Calculations on gaseous Mo(NH2)3⁻ (triplet, anion of: triamidomolybdenum) with ωB97X-D3(BJ) yield a Mo-N distance (center to ligand) of 1.980 Å and a N-Mo-N angle of 120 degrees.